Calculated properties

* BiGaTe (Cm): r2SCAN+rVV10 electron mass within layers 0.18 m_e, electron density of states mass 0.42 m_e, effective density of conduction states at 300 K 6.9e+18 per cm³, distance to the next conduction band 0.65 eV, hole mass 0.49 m_e, hole mass within layers 0.78 m_e
* CdNiCl₄ (C2/m, #12): r2SCAN+U+rVV10 electron mass within layers 4.8 m_e, electron density of states mass 14 m_e, effective density of conduction states at 300 K 1.2e+21 per cm³, distance to the next conduction band of its spin 0.03 eV, hole mass 2.8 m_e, hole mass within layers 2.5 m_e
* CdF2·H2O (Cmc21): r2SCAN+rVV10 electron mass within layers 0.41 m_e, electron density of states mass 0.42 m_e, effective density of conduction states at 300 K 6.9e+18 per cm³, distance to the next conduction band 4.16 eV, hole mass 4.4 m_e, hole mass within layers 3.7 m_e
* LiSiH₆I (P1, #1): r2SCAN+rVV10 electron mass within layers 0.67 m_e, electron density of states mass 0.62 m_e, effective density of conduction states at 300 K 1.2e+19 per cm³, distance to the next conduction band 0.68 eV, hole mass 9.9 m_e, hole mass within layers 15 m_e
* lead telluride (PbTe) (Cmcm, #63): r2SCAN+rVV10 electron mass within layers 0.94 m_e, electron density of states mass 0.68 m_e, effective density of conduction states at 300 K 1.4e+19 per cm³, distance to the next conduction band 0.41 eV, hole mass 0.20 m_e, hole mass within layers 0.14 m_e [experiment: PbTe (halite, Fm-3m): hole mass 0.2 m_e (300 K)]
* C14H14MnN2O5S2 (C2/c): r2SCAN+rVV10 electron mass within layers 3.1 m_e, electron density of states mass 1.6 m_e, effective density of conduction states at 300 K 5e+19 per cm³, distance to the next conduction band of its spin 0.00 eV, distance to the conduction bottom of the other spin 0.10 eV, hole density of states mass 16 m_e
* LiZnH₃ (P2₁/m, #11): r2SCAN+rVV10 electron mass within layers 0.48 m_e, electron density of states mass 3.1 m_e, effective density of conduction states at 300 K 1.4e+20 per cm³, distance to the next conduction band 0.00 eV, hole mass 0.76 m_e, hole mass within layers 0.52 m_e
* C12H10MgO5S (C2/c): r2SCAN+rVV10 electron mass within layers 2.8 m_e, electron density of states mass 4.7 m_e, effective density of conduction states at 300 K 2.6e+20 per cm³, distance to the next conduction band 0.03 eV, hole mass 3.4 m_e, hole mass within layers 2.8 m_e
* C8H16BaN4O9S2 (P-1): r2SCAN+rVV10 electron mass within layers 36 m_e, electron density of states mass 11 m_e, effective density of conduction states at 300 K 9.3e+20 per cm³, distance to the next conduction band 0.07 eV, hole mass 7.7 m_e, hole mass within layers 9.9 m_e
* SmYNBr3 (C2/m): r2SCAN+rVV10 electron mass within layers 1.4 m_e, electron density of states mass 1.5 m_e, effective density of conduction states at 300 K 4.5e+19 per cm³, distance to the next conduction band 1.33 eV, hole mass 2.5 m_e, hole mass within layers 1.7 m_e
* LuScS2Cl2 (Pmm2): r2SCAN+rVV10 electron mass within layers 1.4 m_e, electron density of states mass 2.2 m_e, effective density of conduction states at 300 K 8.2e+19 per cm³, distance to the next conduction band 0.29 eV, hole mass 0.81 m_e, hole mass within layers 0.54 m_e
* RbHfH2Cl8 (P-1): r2SCAN+rVV10 electron mass within layers 12 m_e, electron density of states mass 7.9 m_e, effective density of conduction states at 300 K 5.5e+20 per cm³, distance to the next conduction band of its spin 3.56 eV, distance to the conduction bottom of the other spin 3.57 eV, hole mass 11 m_e
* Ba(SCN)Cl·H₂O (Pnma, #62): r2SCAN+rVV10 electron mass within layers 1.8 m_e, electron density of states mass 3.9 m_e, effective density of conduction states at 300 K 1.9e+20 per cm³, distance to the next conduction band 0.00 eV, hole mass 10 m_e, hole mass within layers 7.7 m_e
* BiCu₃O₂(SeO₃)₂I (Pmmn, #59): r2SCAN+rVV10 electron mass within layers 1.2 m_e, electron density of states mass 1.0 m_e, effective density of conduction states at 300 K 2.5e+19 per cm³, distance to the next conduction band of its spin 0.09 eV, distance to the conduction bottom of the other spin 2.15 eV, hole mass 1.5 m_e
* RuOBrCl (Imm2): r2SCAN+rVV10 electron mass within layers 0.33 m_e, electron density of states mass 6.2 m_e, effective density of conduction states at 300 K 3.9e+20 per cm³, distance to the next conduction band of its spin 0.01 eV, hole mass 0.59 m_e, hole mass within layers 0.40 m_e
* YAt₂Br (C2/m, #12): r2SCAN+rVV10 electron mass within layers 0.99 m_e, electron density of states mass 2.4 m_e, effective density of conduction states at 300 K 9.3e+19 per cm³, distance to the next conduction band 0.05 eV, hole mass 0.88 m_e, hole mass within layers 1.1 m_e
* vanadyl arsenate (VO(AsO₄)) (P2₁/c, #14): r²SCAN electron mass within layers 12 m_e, electron density of states mass 12 m_e, effective density of conduction states at 300 K 1.1e+21 per cm³, distance to the next conduction band 0.00 eV, hole mass 10 m_e, hole mass within layers 8.6 m_e
* RbUH₂Br₈ (P1̄, #2): r2SCAN+rVV10 electron mass within layers 18 m_e, electron density of states mass 7.6 m_e, effective density of conduction states at 300 K 5.3e+20 per cm³, distance to the next conduction band of its spin 0.00 eV, distance to the conduction bottom of the other spin 0.39 eV, hole density of states mass 20 m_e
* CdWF₆ (C2/m, #12): r2SCAN+U+rVV10 electron mass within layers 14 m_e, electron density of states mass 16 m_e, effective density of conduction states at 300 K 1.6e+21 per cm³, distance to the next conduction band of its spin 0.53 eV, distance to the conduction bottom of the other spin 0.31 eV, hole mass 11 m_e
* NaH2AsO4·H2O (P21/m): r2SCAN+rVV10 electron mass within layers 0.56 m_e, electron density of states mass 0.55 m_e, effective density of conduction states at 300 K 1e+19 per cm³, distance to the next conduction band 1.79 eV, hole mass 8.2 m_e, hole mass within layers 9.7 m_e
* BiCdCl (Cm, #8): r2SCAN+rVV10 electron mass within layers 0.18 m_e, electron density of states mass 0.34 m_e, effective density of conduction states at 300 K 5.1e+18 per cm³, distance to the next conduction band 1.61 eV, hole mass 0.63 m_e, hole mass within layers 0.48 m_e
* LaNI (C2/m, #12): r2SCAN+rVV10 electron mass within layers 1.1 m_e, electron density of states mass 2.1 m_e, effective density of conduction states at 300 K 7.9e+19 per cm³, distance to the next conduction band 1.29 eV, hole mass 0.88 m_e, hole mass within layers 0.60 m_e
* manganese(III) oxychloride (MnOCl) (P2₁/m, #11): r2SCAN+U+rVV10 electron mass within layers 0.61 m_e, electron density of states mass 2.2 m_e, effective density of conduction states at 300 K 8.5e+19 per cm³, distance to the next conduction band of its spin 0.26 eV, hole mass 2.1 m_e, hole mass within layers 2.1 m_e
* MnNpSe₄ (P2/m, #10): r2SCAN+rVV10 electron mass within layers 0.48 m_e, electron density of states mass 0.69 m_e, effective density of conduction states at 300 K 1.4e+19 per cm³, distance to the next conduction band of its spin 0.70 eV, distance to the conduction bottom of the other spin 0.99 eV, hole mass 0.91 m_e
* Zr₂Se₃S₃ (Pm, #6): r2SCAN+rVV10 electron mass within layers 0.54 m_e, electron density of states mass 1.1 m_e, effective density of conduction states at 300 K 3e+19 per cm³, distance to the next conduction band 0.34 eV, hole mass 0.52 m_e, hole mass within layers 0.36 m_e
* C₁₄H₂₈CoNa₂O₂₀ (P1̄, #2): r2SCAN+U+rVV10 electron mass within layers 36 m_e, electron density of states mass 9.1 m_e, effective density of conduction states at 300 K 6.9e+20 per cm³, distance to the next conduction band of its spin 0.73 eV, distance to the conduction bottom of the other spin 0.02 eV, hole mass 7.6 m_e
* GeSiSe₃ (C2/m, #12): r2SCAN+rVV10 electron mass within layers 0.26 m_e, electron density of states mass 0.64 m_e, effective density of conduction states at 300 K 1.3e+19 per cm³, distance to the next conduction band 0.04 eV, hole mass 0.89 m_e, hole mass within layers 0.61 m_e
* Hg2AsCl (Pmma): r2SCAN+rVV10 electron mass within layers 0.085 m_e, electron density of states mass 0.14 m_e, effective density of conduction states at 300 K 1.3e+18 per cm³, distance to the next conduction band 1.10 eV, hole mass 0.34 m_e, hole mass within layers 0.25 m_e
* NbS₂ICl (P1̄, #2): r2SCAN+rVV10 electron mass within layers 0.99 m_e, electron density of states mass 1.6 m_e, effective density of conduction states at 300 K 5.1e+19 per cm³, distance to the next conduction band 0.57 eV, hole mass 3.7 m_e, hole mass within layers 3.3 m_e
* LiMnInCl₄ (P2₁/m, #11): r2SCAN+U+rVV10 electron mass within layers 1.6 m_e, electron density of states mass 2.7 m_e, effective density of conduction states at 300 K 1.1e+20 per cm³, distance to the next conduction band of its spin 0.05 eV, hole mass 2.7 m_e, hole mass within layers 4.2 m_e
* NiPS (Pbcn, #60): r2SCAN+rVV10 electron mass within layers 1.1 m_e, electron density of states mass 1.8 m_e, effective density of conduction states at 300 K 6.2e+19 per cm³, distance to the next conduction band 0.00 eV, hole mass 3.9 m_e, hole mass within layers 6.8 m_e
* VPS₄ (P1̄, #2): r2SCAN+rVV10 electron mass within layers 8.8 m_e, electron density of states mass 7.4 m_e, effective density of conduction states at 300 K 5e+20 per cm³, distance to the next conduction band of its spin 0.10 eV, hole mass 6.4 m_e, hole mass within layers 6.0 m_e